Computed values

wurtzite gallium(III) nitride in P6_3mc, hexagonal, nearest-neighbor Ca_Ga–Cd_Ga pair, charge +1, spin 3/2, about C1 symmetry, nucleus: N with 3 Ga at 1.96 to 1.98 Å and 1 Ca at 2.26 Å, with the most spin; PBEsol on HSE06 geometries (remark: a state with opposed spins is lower; the ground state is unsure); ¹⁴N Fermi contact hyperfine constant: 3.69 MHz; ¹⁴N anisotropic hyperfine constant b (A∥ = a + 2b): 5.14 MHz; ¹⁴N nuclear quadrupole coupling constant: -0.35 MHz; local spin population from Voronoi analysis: 0.355 electrons
wurtzite AlN in P63mc, Ca on Al's site next to Zn on Al's site, charge 0, spin 1, about C1 symmetry, nucleus: N with 3 Al at 1.90 to 1.94 Å and 1 Ca at 2.23 Å, with the most spin; r2SCAN on HSE06 geometries (remark: in a test radical the isotropic part was over 25% off the all-electron value); ¹⁴N Fermi contact hyperfine constant: 20.4 MHz; ¹⁴N anisotropic hyperfine constant b (A∥ = a + 2b): 16.4 MHz
cubic boron nitride, nearest-neighbor Mg_B–V_B pair, charge -1, spin 1/2, about C1 symmetry, nucleus: N with 4 B at 1.56 to 1.58 Å, 2.43 Å from the atom with the most spin; HSE06 (remark: the ground state is unsure); ¹⁴N Fermi contact hyperfine constant: 7.58 MHz; ¹⁴N anisotropic hyperfine constant b (A∥ = a + 2b): 2.72 MHz; ¹⁴N nuclear quadrupole coupling constant: 0.21 MHz; η_EFG: 0.17; local spin population from Voronoi analysis: 0.042 electrons; s contribution to the site's PAW-sphere spin magnetisation: 0.003 electrons
beta-trisilicon tetranitride, nearest-neighbor Hf_Si–O_N pair, charge 0, spin 1/2, on the N site with 3 Si at a mean 1.73 Å, about Cs symmetry, nucleus: N with 3 Si at 1.73 to 1.75 Å, 3.21 Å from the atom with the most spin; r2SCAN on HSE06 geometries (remark: this charge is never the stable one; in a test radical the isotropic part was over 25% off the all-electron value); ¹⁴N Fermi contact hyperfine constant: 23.1 MHz; ¹⁴N anisotropic hyperfine constant b (A∥ = a + 2b): 1.34 MHz